When In2AlNP2 (P3m1, #156) is calculated with GGA-PBEsol, the volume is 20.1 Å³ per atom.
We ran r²SCAN-L on Cu2HgGeS2Te2 (Fmm2, #42) and found that its volume is 24.5 Å³ per atom.